DFT results

CsB$_3$S$_5$ (P1, #1), +1.5% uniaxial deformation along [100]; MACE-MPA-0 (machine-learned potential); ΔE vs. the undeformed cell 0.824 meV atom⁻¹; tension-positive uniaxial stress 0.717 GPa
La$_2$YBiTe$_2$ (Imm2, #44), +2.4% uniaxial deformation along [001]; DFT-LDA; density of states N(E) averaged over approximately E$_F$ ± 0.2 eV 0.518 states/eV per atom
Sr2AlNbO6 (Fm-3m), -3% biaxial strain in the (001) plane; DFT (PBEsol); ΔE vs. the undeformed cell 26.02 meV atom⁻¹; average in-plane stress (tensile positive) -12.48 GPa
strontium hexafluorotitanate (SrTiF$_6$) (R$\bar{3}$m, #166); DFT (PBEsol); average electron effective mass 4.43 mₑ
VIrGe (P$\bar{4}$2m, #111); PET-OMat-S (machine-learned potential); volume per atom 16.8 Å³/atom
Zn$_2$GaAl (C2/m, #12), (001)-plane biaxial strain: -1.2%; DFT (PBEsol) (remark: doubtful: the k-mesh, or the interpolation on it, may be too coarse); density of states N(E) averaged over approximately E$_F$ ± 0.2 eV 0.281 states/eV per atom; average band velocity magnitude at E$_F$ 13.93 10⁵ m/s
LaPtPdIn2 (P4/nmm); DFT (PBEsol); volume per atom 22.0 Å³/atom
TaAg (Cmme, #67); OFR2; calculated energy gap 0.00 eV
CsLiCdF$_6$ (P$\bar{3}$1c, #163); DFT (PBEsol); volume per atom 18.0 Å³/atom
U$_2$Ta (P6/mmm, #191); DFT-LDA; density of states N(E) averaged over approximately E$_F$ ± 0.2 eV 1.502 states/eV per atom; average band velocity magnitude at E$_F$ 2.121 10⁵ m/s
Li$_2$CaPbCl$_6$ (R3, #146), +3% uniaxial deformation along [0001]; DFT (PBEsol); volume per atom 23.7 Å³/atom
Ag$_3$Co$_5$ (Pmm2, #25); DFT (PBEsol); magnetization M 1.05 Bohr magnetons per atom